Within DD-RSH-CAM, benitoite-type BaSi4O9 is found to have a computed widest band gap in the vicinity of the Fermi level of 8.571 eV and a computed energy separation between the highest filled and lowest empty states of 8.571 eV. Within PBEsol+SOC, a neutral Ag vacancy in LiSr2AgO4 in P4/mmm (32-atom cell) is found to have a computed widest band gap in the vicinity of the Fermi level of 0.629 eV and a computed energy separation between the highest filled and lowest empty states of 0.000 eV. Within DD-r²SCANH, a neutral Cu interstitial in HfSn2Pt2S10 in P3m1 (45-atom cell) is found to have a computed widest band gap in the vicinity of the Fermi level of 0.461 eV and a computed energy separation between the highest filled and lowest empty states of 0.000 eV. A phosphorus-on-sulfur substitution in MgCdSTe in #24 (substituted fraction x = 1/8) was studied in DFT-HSE06, where its computed widest band gap in the vicinity of the Fermi level equals 1.915 eV and its computed energy separation between the highest filled and lowest empty states equals 0.000 eV. A selenium-on-oxygen substitution (site 1 of 4) in Sr2GeO4 in #14 (substituted fraction x = 1/16) was studied in DD-r²SCANH, where its computed widest band gap in the vicinity of the Fermi level equals 6.050 eV and its computed energy separation between the highest filled and lowest empty states equals 6.050 eV. Within DFT-HSE06, a phosphorus-on-arsenic substitution (site 1 of 5) in ordered Ga0.6Al0.4As in #8 (substituted fraction x = 1/15) is found to have a computed widest band gap in the vicinity of the Fermi level of 1.803 eV and a computed energy separation between the highest filled and lowest empty states of 1.803 eV. In experiments on Ga0.6Al0.4As (alloy, F-43m), the band gap is 1.92 eV (film, 296 K, band-edge photoluminescence peak energy, composition by AES). Within r²SCAN+rVV10, a zinc-on-silver substitution in AgBC4N4 in #215 (Zn doping level: 14.3%) is found to have a computed widest band gap in the vicinity of the Fermi level of 4.034 eV and a computed energy separation between the highest filled and lowest empty states of 0.000 eV. Within DFT-HSE06, rock-salt ZnO in #225 is found to have a computed widest band gap in the vicinity of the Fermi level of 2.665 eV and a computed energy separation between the highest filled and lowest empty states of 2.665 eV. In the lab, ZnO (P63mc) shows a band gap of 3.44 eV (0 K, direct). A neutral Cd-on-Na antisite (site 2 of 2) in Na2CdSnCl6 in R3 (30-atom cell) was studied in DFT-HSE06, where its computed widest band gap in the vicinity of the Fermi level equals 2.030 eV, its computed energy separation between the highest filled and lowest empty states equals 1.130 eV, its total spin moment per cell equals 1 Bohr magnetons and its largest local magnetic moment (spin contribution) equals 0.367 Bohr magnetons. Within DFT-HSE06, a neutral Cd vacancy in Cd4AsSe2I in I-42m (32-atom cell) is found to have a computed widest band gap in the vicinity of the Fermi level of 1.061 eV and a computed energy separation between the highest filled and lowest empty states of 0.000 eV. Within M11, a neutral lead self-interstitial in MgPb2S2Se in #139 (30 atoms/cell) (remark: doubtful) is found to have a computed widest band gap in the vicinity of the Fermi level of 4.653 eV. Within DFT (LDA), Au substituting for Ag in NaAg3S2 in Fd-3m (1 in 12) is found to have a computed widest band gap in the vicinity of the Fermi level of 0.779 eV and a computed energy separation between the highest filled and lowest empty states of 0.779 eV.